DFT results

## Sn2Zn2Mg4CaSr (No. 38)
PBEsol results
ΘD (elastic): 289.2 K

## Cu2PtZr (No. 63)
PBEsol results
ΘD (elastic): 236.3 K

## TlRb2NO4 (No. 44)
PBEsol results
ΘD (elastic): 214.4 K

## CaS3 (P-421m)
PBEsol results
ΘD (elastic): 397.7 K

## AuNiS2 (R-3m)
r2SCAN results
ΘD (elastic): 263.3 K

## nickel diphosphide (NiP2) (No. 14)
PET-OMAD-S (machine-learned potential) results
ΘD (elastic): 520.8 K

## KNaAsH (P3m1)
PBEsol results
ΘD (elastic): 221.9 K

## Cu2HgCl3I (P1)
PBEsol results
ΘD (elastic): 137.3 K

## CSi5 (No. 10)
r2SCAN results
ΘD (elastic): 712.7 K

## PtAg2F6 (No. 148)
LDA results
remark: doubtful: it relaxed to a cell whose proportions differ from the given one's by over 8%
ΘD (elastic): 144.6 K

## Ti2Nb2CN3 (No. 6)
PBEsol results
ΘD (elastic): 749.1 K

## Ba2SeS2 (C2/m)
PET-OMat-S (machine-learned potential) results
ΘD (elastic): 198.1 K